DFT-r2SCAN predicts that Sc$_3$Te$_2$Se$_2$ (space group C2/m) has a bulk modulus B of 54 GPa.
r²SCAN+rVV10 gives Sr (space group Im-3m) a bulk modulus B of 12 GPa. In experiments on Sr (Fm-3m), the bulk modulus is 11.6 GPa (298 K, isothermal).
r²SCAN+D4 predicts that 1T-TaS$_2$ (space group P$\bar{3}$m1) has a bulk modulus B of 45 GPa.
DFT-r2SCAN predicts that MgAl$_2$Se$_4$ (space group R$\bar{3}$m) has a bulk modulus B of 27 GPa.
DFT-r2SCAN gives β-Li$_2$TiO$_3$ (space group C2/c) a bulk modulus B of 119 GPa.
r²SCAN+U+rVV10 gives CuV(PO$_4$)$_2$ (space group P2$_1$/m) a bulk modulus B of 66 GPa.
r²SCAN+rVV10 gives In$_4$Sb$_3$As (space group I$\bar{4}$2m) a bulk modulus B of 49 GPa.
r²SCAN+rVV10 predicts that Ag$_2$CdIn$_2$Sn (space group R3m) has a bulk modulus B of 63 GPa.
r²SCAN+rVV10 gives Hf$_6$ON$_2$ (space group P$\bar{3}$1m) a bulk modulus B of 193 GPa.
r²SCAN+rVV10 predicts that Cs$_8$Cu$_{16}$V$_7$MoSe$_{32}$ (space group P1) has a bulk modulus B of 23 GPa.
r²SCAN+rVV10 predicts that AgAl$_{31}$Sb$_8$As$_{24}$ (space group R3m) has a bulk modulus B of 70 GPa.
r²SCAN+rVV10 predicts that ZrSnTe$_4$ (space group Cmc2$_1$) has a bulk modulus B of 26 GPa.
DFT-r2SCAN predicts that Fe$_5$Al$_4$Si (space group C2/m) has a bulk modulus B of 100 GPa.
DFT-r2SCAN predicts that sulvanite-type Cu$_3$NbSe$_4$ has a bulk modulus B of 38 GPa.
DFT-r2SCAN gives GdCuSb$_2$ (space group P4/nmm) a bulk modulus B of 74 GPa.
DFT-r2SCAN predicts that KSr$_2$BiF$_8$ (space group I4/mmm) has a bulk modulus B of 69 GPa.
DFT-r2SCAN predicts that GdMoC2 (space group Pnma) has a bulk modulus B of 198 GPa.
DFT-r2SCAN gives ZrRh2Si2 (space group I4/mmm) a bulk modulus B of 203 GPa.
r²SCAN+rVV10 predicts that Hf$_5$Pt (space group P4/mmm) has a bulk modulus B of 125 GPa.
DFT (LDA) gives SrCa5O6 (space group C2/m) a bulk modulus B of 123 GPa.
r²SCAN+rVV10 predicts that CaZr4Se8 (space group R-3m) has a bulk modulus B of 43 GPa.
DFT-r2SCAN gives Hf$_3$Al$_3$C (space group Fd$\bar{3}$m) a bulk modulus B of 144 GPa.
DFT-r2SCAN predicts that MgHfIr2 (space group Fm-3m) has a bulk modulus B of 203 GPa.
r²SCAN+rVV10 gives Ag3SmSe3 (space group #148) a bulk modulus B of 49 GPa.
r²SCAN+U gives In7GeV8O28 (space group P1) a bulk modulus B of 117 GPa.
r²SCAN+rVV10 gives TbRuCu (space group Imma) a bulk modulus B of 144 GPa.
DFT-r2SCAN gives VNi4Zn3 (space group P4/mmm) a bulk modulus B of 182 GPa.
DFT-r2SCAN gives NiAuIn$_2$ (space group Fm$\bar{3}$m) a bulk modulus B of 111 GPa.
DFT-r2SCAN predicts that LaMg$_{10}$Pd$_2$ (space group Fmmm) has a bulk modulus B of 49 GPa.
DFT-r2SCAN predicts that TaNb$_4$W$_4$ (space group I4/mmm) has a bulk modulus B of 233 GPa.
DFT-r2SCAN predicts that CaMnFeGe$_2$ (space group I$\bar{4}$m2) has a bulk modulus B of 76 GPa.
DFT-r2SCAN gives Zr$_3$IrS (space group Cmcm) a bulk modulus B of 140 GPa.